formula & symmetry & system & method & remark & total energy relative to the ferromagnetically initialized calculation [meV per Mn atom] \\
\hline
monoclinic Mn$_{2}$Ag$_{2}$AsS$_{6}$ & C2/m & spins alternating (001) planes & DFT (r2SCAN) & doubtful: it includes the strain energy of another functional's geometry & 3.66 \\
tetragonal Ba$_{2}$MnZn$_{2}$As$_{2}$O$_{2}$ & I4/mmm & no spin & N12 & doubtful: it includes the strain energy of another functional's geometry & 999.6 \\